[DFT-r2SCAN] Ba₂Zn₄Si₃GeO₁₄ [No. 6]: effective mass of electrons = 0.42 m₀
[DFT-HSE06] CsLi₂BaBr₅ [No. 123], S_Br defect (6-fold site), site fraction 1/20 (remark: doubtful: it includes the strain energy of another functional's geometry): substitutional energy = 3.2 eV
[DFT-r2SCAN] In₄AlP₂Sb₃ [No. 44]: a-axis length = 4.382 Å, b = 4.410 Å, length of lattice vector c = 30.98 Å, ρ = 5.066 g/cm3, nearest-neighbor distance averaged over all atoms = 2.662 Å, average distance d_avg from Al to the 4 nearest atoms = 2.577 Å
[r2SCAN+SOC] SrAuCuGe2 [I-4m2], Sn substituting for Ge, 1 in 10: average DOS within approximately ±0.4 eV of the Fermi level = 0.317 states/eV per atom
[DFT-PBEsol] Mg₂Zn₃Al [No. 166], Cu_Zn defect, site fraction 1/12: average DOS within approximately ±0.4 eV of the Fermi level = 0.323 states/eV per atom
[DFT-HSE06] YAlSi [No. 109], Arᵢ⁰ defect, 30-atom host supercell: average DOS within approximately ±0.4 eV of the Fermi level = 0.278 states/eV per atom
[DFT-r2SCAN] AlB2-type NbB₂ [No. 191], Fe_Nb defect, site fraction 1/8: substitutional energy = 2.4 eV
[DFT-r2SCAN] RuRh₂Pt(100) [No. 139], t_film = 5.7 Å: surface energy σ = 2.7 J m-2